Calculated properties

- m-zirconium(IV) oxide, Ir incorporated on the Zr sublattice, charge +1, spin 1, about C1 symmetry, nucleus: Zr with 7 O at 2.02 to 2.37 Å, 3.43 Å from the atom with the most spin: PBEsol on HSE06 geometries (remark: not checked against measurements; the ground state is unsure) quadrupole interaction constant eQV_zz/h for zirconium-91 -32.0 MHz